Calculations on HfZr<sub>3</sub>S<sub>8</sub> in P1 (-0.8% uniaxial strain parallel to [100]) with CHGNet 0.3.0 (machine-learned potential) yield an E<sub>strain</sub> of 0.199 meV per atom and a uniaxial stress (tension positive) of -0.325 GPa.
With PET-MAD-S 1.6 (machine-learned potential), we obtain for Cd<sub>2</sub>SnMgO<sub>4</sub> in Pmm2 (under biaxial strain of +1.6% in the (001) plane) an E<sub>strain</sub> of 2.756 meV per atom and a ⟨σ<sub>∥</sub>⟩ (tension positive) of 1.664 GPa.
With PET-OMat-S (machine-learned potential), we obtain for ScInAlN<sub>3</sub> in I4mm (under biaxial strain of +1.5% in the (001) plane) an E<sub>strain</sub> of 4.238 meV per atom and a ⟨σ<sub>∥</sub>⟩ (tension positive) of 3.930 GPa.
With SevenNet-l3i5 (machine-learned potential), we obtain for α-cristobalite SiO2 in P41212 (+2% uniaxial strain along [001], other dimensions held) an E<sub>strain</sub> of 0.902 meV per atom and a uniaxial stress (tension positive) of 0.941 GPa.